DFT results

RaNaSF (P4/nmm) was studied in PET-MAD-S 1.6 (machine-learned potential), where its min. optical phonon freq. at Γ (imag. as negative) equals 39.95 cm^-1. Within MS0, CdAlInSeTe3 (P1) is found to have a formation energy of -0.52 eV/atom. BaCdSe2O6 (R-3) (on the lattice of BaSrSe2O6) was studied in r²SCANh+SOC, where its theoretical direct band gap equals 5.018 eV. Cu2CdGeSeTe3 (Cm) (-0.75% biaxial strain in the (001) plane) was studied in SG4, where its average DOS within approximately ±0.2 eV of the Fermi level equals 0.049 states/eV per atom, its strain-induced change in total energy equals 0.601 meV atom⁻¹ and its mean in-plane stress σ∥ (positive = tensile) equals -0.448 GPa. SbGa3N3As (Cm) was studied in DFT (PBEsol), where its average DOS within approximately ±0.2 eV of the Fermi level equals 0.035 states/eV per atom. BiMoN3 (Pmc21) (on the lattice of YMoN3) was studied in DFT (PBEsol) (remark: without LO-TO splitting), where its highest-frequency Γ mode without LO–TO splitting equals 915 cm^-1. Ba4BiTeSBr (I-4m2) was studied in HSE06 hybrid DFT, where its formation energy equals -1.88 eV/atom. SrZn2SnGe (I4mm) (on the lattice of SrZn2GaGe) was studied in r2SCAN meta-GGA, where its mean NN distance equals 2.688 Å and its ⟨dNN⟩ (Sn site, 5-fold coordination) equals 2.623 Å. Within WC, Ca2Zn2In (Immm) is found to have an average DOS within approximately ±0.2 eV of the Fermi level of 0.503 states/eV per atom. Within PET-OMat-S (machine-learned potential), TiRhAs (P-62m) is found to have a min. optical phonon freq. at Γ (imag. as negative) of 75.22 cm^-1. Within SevenNet-0 (machine-learned potential), VAg4 (Fmmm) is found to have a cell volume per atom of 16.9 Å³/atom. Within DFT (PBEsol), MgTiAuAg (F-43m) is found to have a ΘD (elastic) of 279.6 K.